First-principles data

According to DFT-r2SCAN, Cu<sub>3</sub>Ag (C2/c) has a nearest neighbours (Cu–Cu) of 2.53 Å and a nearest neighbours (Cu–Ag) of 2.57 Å.
According to r²SCAN+U, Ba<sub>4</sub>Cu<sub>6</sub>F<sub>19</sub> (I23) has a nearest neighbours (Cu–F) of 1.92 Å and a nearest neighbours (Ba–F) of 2.69 Å.